Computed values

[harmonic transition-state theory on optB88-vdW//rev-vdW-DF2] the reaction Ir(C2H4)* → Ir* + C2H4* on Ir(111) precovered with 3.9 CO per nm², 1.03 nm² cell (remark: the same calculation in rev-vdW-DF2 missed its lab check on clean surfaces' barriers; DFT didn't follow the whole path): log10 of the forward rate constant in s⁻¹ (200 °C) = -2.1, log10 of the forward rate constant in s⁻¹ (300 °C) = 0.3, log10 of the forward rate constant in s⁻¹ (400 °C) = 2.1, log10 of the backward rate constant in s⁻¹ (300 °C, per site at unit coverages) = 10.6
[transition-state theory on ωB97M-V//r2SCAN+rVV10] a-SiO2 with an OH site density of 4.1 sites/nm², reaction O-H* + SiPh(OMe)3 → O-SiPh(OMe)2* + MeOH (SiPh(OMe)3 = trimethoxy(phenyl)silane), A = 1.45 nm², P = 10 Pa (remark: r2SCAN+rVV10 missed its lab check on sticking probabilities; one patch of a glass that a learned potential made; the slab has a lower form): Arrhenius activation energy of the reaction from the adsorbed state (250 °C) = 1.35 eV, log10 of the rate constant of the reaction from the adsorbed state in s⁻¹ (250 °C) = -2.2, log10 of the reverse rate constant in s⁻¹ (250 °C) = -2.4, log10 of the reaction probability per collision (250 °C) = -8.5
[RPBE + transition-state theory with r2SCAN vibrations] single rhodium atom adsorbed on the aluminum-terminated (111) face of RhAl in the CsCl structure, bulk-truncated surface, most stable termination (remark: the same calculation in r2SCAN missed its lab check on pure metals' adatoms; this ideal face wouldn't be stable in equilibrium): log10 of the defect's own diffusion coefficient in cm²/s at 300 °C = -18.6
[CCSD(T)//ωB97X-D3(BJ)] the gas-phase dissociative ionization e⁻ + InH3(NH3) → InH3 + NH3⁺ + 2 e⁻ (remark: not checked against measurements): thermochemical threshold energy at 0 K = 10.86 eV
[RPBE//rev-vdW-DF2] SiH2Br2 adsorbed on W(110) (remark: the same calculation in rev-vdW-DF2 missed its lab check; some starts fell apart, so it may be short-lived): adsorption energy (negative if bound) = -1.83 eV, formation energy (against HBr(g), SiH4(g) and H2(g)) = -3.21 eV
[transition-state theory on optB88-vdW//r2SCAN+rVV10] bare Mo(110), reaction [C5H4N]* + Hf(NMe2)4 → NMe2* + [C5H4N]Hf(NMe2)3* (Hf(NMe2)4 = tetrakis(dimethylamido)hafnium) at a full inhibitor layer of pyridine (bound by pyridine → C5H4N* + ½ H2; 4.6 per nm²), 1.54 nm² cell, gas at 10 Pa (remark: not checked against measurements; a structure isn't fully relaxed; from a constrained structure, not a true saddle; the final products' energy is unknown; with estimated vibrations): log10 of the net rate per site in s⁻¹, ignoring competing reactions (150 °C) = -43.2, log10 of the net rate per site in s⁻¹, ignoring competing reactions (250 °C) = -36.1, log10 of the net rate per site in s⁻¹, ignoring competing reactions (350 °C) = -31.3
[r2SCAN] amorphous oxide with a metal composition of In:Ga:Zn = 5:1:3, O atom (bonded to 3 In and 1 Zn; 2.64 Å from the defect) at an O vacancy holding two H (charge +2; as one H on metal and a hydroxyl; the missing O was bonded to 3 In and 1 Ga; nearest metals Ga at 1.8 Å, In at 2.3 Å, In at 2.3 Å, In at 2.3 Å and In at 3.5 Å) (remark: such values missed their lab check; a learned potential made the glass): quadrupole coupling C_Q of ¹⁷O = 4.39 MHz, field-gradient asymmetry η = 0.05
[r2SCAN+rVV10] Zr2Al2O7 glass, reaction Al-O + NH3 → Al-NH2 + H-O of one molecule with one Al-O bond, at one typical 1.96 Å bond of the attacked AlO5 unit, leaving O shared by 1 Al and 2 Zr, its other bonds at 102° and 139° to this one (remark: this method missed its lab check on reaction energies; a learned potential made the glass; other bonds change too; the search is unsure in glasses with a metal; the attacked bond doesn't fully break): reaction energy (from the free gas and the empty glass, negative if favourable) = 1.56 eV
[r2SCAN ΔSCF on r2SCAN+rVV10 geometries] bare (001) surface of C54-TiSi2, surface Ti atom (bonded to H and 8 Si, and to Si of the adsorbate; level with the adsorbate-free surface's top heavy atom) beside intact adsorbed trisilylamine, areal coverage of 0.64 per square nanometer (remark: its lab check passed, but had no case like this; the thin slab distorts; the surface is metastable, as it has a lower form; at best metastable, as a reacted form is lower; a bond of the surface opens): core-level Ti 2p3/2 binding-energy shift (relative to the substrate's own line) = 0.48 eV, initial-state part of the Ti 2p3/2 shift (relative to the substrate's own line) = 0.78 eV, final-state (screening) part of the Ti 2p3/2 shift (relative to the substrate's own line) = -0.30 eV
[r2SCAN+rVV10] substitutional C on one Se site with an adjacent Se vacancy on the opposite side of free-standing monolayer 2H-WSe2 (remark: not checked against measurements): formation energy when neutral (from graphite and solid Se) = 4.74 eV
[scalar-relativistic MP2] pair of neutral B and Ne atoms in vacuum, lowest-energy state found, with respect to the isolated atoms (remark: not checked against measurements): interaction energy (0.05 Å apart) = 10371.7 eV, interaction energy (0.07 Å apart) = 6650.6 eV, interaction energy (0.1 Å apart) = 3994.2 eV, interaction energy (0.125 Å apart) = 2816.4 eV, interaction energy (0.15 Å apart) = 2070.6 eV, interaction energy (0.2 Å apart) = 1223.2 eV
[r2SCAN-D4//ωB97X-D3(BJ)] the gas-phase dissociative electron attachment e⁻ + CHCl → CH⁻ + Cl (remark: not checked against measurements; a ground state's spin is unsure): thermochemical threshold energy at 0 K = 2.79 eV